DFT results

Compound  Symmetry  System  Method  Remark  Result
GaInO$_{4}$Zn  P2/m, No. 10  O$_{\mathrm{i}}$-Hf$_{\mathrm{In}}$ associate, ordered-cation model, ground-state structure for each q  hybrid DFT (HSE06)  not checked against measurements  relaxation volume in charge state -1 with the Fermi level at the valence band maximum 3.1 Å^3; relaxation volume of the defect with charge -1, electron chemical potential at the CBM -0.6 Å^3; formation energy shift per percent of tensile biaxial (001) strain, q = -1, at E$_{F}$ = E$_{V}$ -174 meV/%; ∂E$_{form}$/∂ε for [100] uniaxial loading with free lateral relaxation, tensile strain positive, charge -1, Fermi energy at the VBM -16 meV/%
hydroxylated α-cristobalite SiO$_{2}$(101) (single silanols, 4.9 OH/nm²)  -  reaction O-SiHCl2* + NH2 → O-SiCl2* + NH3 (hydrogen abstraction by a radical; following O-H* + SiHCl3 → O-SiHCl2* + HCl; the grafted Si is bonded to one O of the surface), periodic cell with a 1.63 nm² cross section  r²SCAN+rVV10  not checked against measurements; depends by tenths of an eV on whether the radical is hydrogen-bonded; depends on whether the radical takes a hydrogen bond  reaction barrier with respect to the adsorbed initial state 0.08 eV; energy of the transition state with respect to the infinitely separated reactants 0.03 eV; backward activation energy from the adsorbed product complex 0.87 eV; overall E$_{a}$ (max. rise from any state to a later state, incl. desorption) 0.11 eV